formula & system & functional & remark & Mo vacancy migration energy along [$\bar{1}$11] [eV] & Mo vacancy migration energy along [1$\bar{1}$2] [eV] & Mo self-interstitial E$_m$ ∥ [$\bar{1}$11] [eV] & Mo self-interstitial E$_m$ ∥ [1$\bar{1}$2] [eV] \\
\hline
Mo self-diffusion along the coincidence interface of Mo(110) with two sheets of graphene & commensurate 16:22 surface cells, θ = 6.2°, ε(graphene) = -0.1%, -2.6% & RPBE+D4 & the same calculation in r2SCAN missed its lab check; an idealized interface; its electronic state is unsure; its dispersion energy is unsure & 1.63 & 1.63 & 1.05 & 1.05 \\